DFT results

Formula; Symmetry; System; Method; Result; experiment
CsHg4Cl5; Immm; -; HSE06; calculated lowest direct bandgap 3.14 eV; -
rhombohedral CI2La2; R-3m, rhombohedral; -; r²SCAN; calculated lowest direct bandgap 0.58 eV; -
monoclinic NaO6Si2Ti; C2/c, monoclinic; -; HSE06; calculated lowest direct bandgap 2.81 eV; -
manganese germanium phosphide chalcopyrite; -; -; r2SCAN+rVV10; calculated lowest direct bandgap 1.36 eV; -
rhombohedral Br2Pb3Te2; R-3m, rhombohedral; -; HSE06; calculated lowest direct bandgap 1.74 eV; -
cubic magnesium monosulfide; F-43m, cubic; -; r2SCANh; "calculated lowest direct bandgap 4.73 eV; ρ 2.07 g/cm3; E_hull (compound itself excluded from the hull) 32 meV atom⁻¹"; MgS (Fm-3m): density 2.7 g/cm³
tetragonal AlFe2V; I4/mmm, tetragonal; ISPIN = 1; r²SCAN; calculated lowest direct bandgap 0.28 eV; -
CsVN2; Cmce; -; HSE06; calculated lowest direct bandgap 2.11 eV; -
orthorhombic Mn2O4Sr; Cmmm, orthorhombic; -; r²SCAN; calculated lowest direct bandgap 0.73 eV; -
rhombohedral Ba3BiNaO6; R-3c, rhombohedral; -; r2SCANh; "calculated lowest direct bandgap 3.60 eV; calculated band gap with SOC 3.47 eV; ρ 6.51 g/cm3; E_hull (compound itself excluded from the hull) -109 meV atom⁻¹"; -
Na2CaZn3As4; Imm2; -; HSE06; calculated lowest direct bandgap 0.65 eV; -
rhombohedral HSSi; R-3, rhombohedral; -; HSE06; calculated lowest direct bandgap 4.05 eV; -
tetragonal Be4N4Si; P-4m2, tetragonal; -; r²SCAN; calculated lowest direct bandgap 3.80 eV; -
triclinic Cl7H3NSb; P1, triclinic; -; r2SCAN+D4; calculated lowest direct bandgap 2.44 eV; -
trigonal AlBiIrO6; P-31c, trigonal; -; r²SCAN; calculated lowest direct bandgap 0.16 eV; -
orthorhombic CoF4Na; Fdd2, orthorhombic; -; r2SCAN+U; calculated lowest direct bandgap 2.34 eV; -
Ru3As4Te2; P21/c; -; HSE06; calculated lowest direct bandgap 1.81 eV; -
hexagonal GST147; P-3m1, trigonal; -; HSE06; calculated lowest direct bandgap 0.27 eV; -
orthorhombic vanadium(II) iodide; Pnma, orthorhombic; -; HSE06; calculated lowest direct bandgap 3.33 eV; -
monoclinic Be2H7La; Cm, monoclinic; -; r²SCAN; calculated lowest direct bandgap 3.03 eV; -
tetragonal AuCl3K; I4/mmm, tetragonal; -; HSE06; calculated lowest direct bandgap 0.66 eV; -
triclinic Hf3In2Lu2O12; P1, triclinic; -; PBE; calculated lowest direct bandgap 3.35 eV; -
tetragonal lithium zinc orthosilicate; I-4, tetragonal; -; HSE06; calculated lowest direct bandgap 6.24 eV; -
monoclinic boron orthophosphate; P2/c, monoclinic; -; r²SCAN; calculated lowest direct bandgap 8.11 eV; -